| formula | space group | method | result |
|---|---|---|---|
| CsTl2NbS4 | I-42m | HSE | calculated least direct gap 3.17 eV; calculated band gap with spin-orbit coupling 2.98 eV; calculated least direct gap with spin-orbit coupling 3.05 eV |
| Cs2H2SiP4O14 | P-1 | HSE | calculated least direct gap 7.13 eV; calculated band gap with spin-orbit coupling 7.13 eV |
| monoclinic ZrSe2S | P21/m, monoclinic | HSE | calculated least direct gap 1.34 eV; calculated band gap with spin-orbit coupling 1.21 eV |
| monoclinic C16H17BrO4 | P21, monoclinic | HSE | calculated least direct gap 4.41 eV; calculated band gap with spin-orbit coupling 4.41 eV |